Simulation summary

[PBEsol+D3] orthorhombic Ga4N2PAs [Amm2, no. 38], point defect Sb_As, 1 of 6 replaced (remark: doubtful: it includes the strain energy of another functional's geometry): substitution energy E_sub = 1.43 eV